{"formula": "Ru2Te3", "sg": "R-3", "xc": "r²SCAN", "mean atomic volume [Å³/atom]": 23}